Simulation summary

HgK₂Se₄Sn [I4̄2m], at 1 GPa | LC-ωPBE | calculated min. direct gap: 7.085 eV
B₂LuO₆Sc [R3̄], on the lattice of LuAlB2O6 | hybrid DFT (HSE06) | calculated min. direct gap: 7.034 eV